Compound & Space group & Method & rms atomic displacement of strontium per Cartesian direction at 298 K [Å] & rms atomic displacement of aluminum per Cartesian direction at 298 K [Å] & rms atomic displacement of silicon per Cartesian direction at 298 K [Å] & rms atomic displacement of oxygen per Cartesian direction at 298 K [Å] \\
\hline
Al$_{2}$Sr$_{2}$SiO$_{7}$ & P2$_{1}$ & r2SCAN & 0.082 & 0.068 & 0.066 & 0.086 \\